{"formula": "orthorhombic beryllium silicon nitride", "sg": "Pna2₁", "case": "In_Be center, 1-in-8 replacement", "xc": "DFT-HSE06", "calculated maximum bandgap in the neighbourhood of the Fermi energy [eV]": 4.109, "calculated ε(lowest unoccupied) − ε(highest occupied) [eV]": 1.256, "net spin magnetization integrated over the cell [μ_B]": 1, "highest spin moment of any atom [μ_B]": 0.096}
{"formula": "monoclinic Ga₈Te₄SeS₃", "sg": "Pm", "case": "P_Te center (site 4 of 4), 1-in-8 replacement", "xc": "r2SCAN+D4", "energy of substitution [eV]": 1.0}